* amorphous SiO2 surface with an OH density of 4.1 nm⁻², Mo(CO)6 adsorbed on a full inhibitor layer of CF3COOH (bound by CF3COOH + OH* → C2O2F3* + H2O; 3.4 per nm²), 1.45 nm² supercell: transition-state theory on optB88-vdW//r2SCAN+rVV10 (remark: not checked against measurements; one patch of a glass that a learned potential made; the slab has a lower form; with estimated vibrations) Arrhenius activation energy for molecular desorption (250 °C) 0.63 eV, decadic logarithm of the molecular desorption rate constant in s⁻¹ at 150 °C 8.9, decadic logarithm of the molecular desorption rate constant in s⁻¹ at 250 °C 10.4, decadic logarithm of the molecular desorption rate constant in s⁻¹ at 350 °C 11.3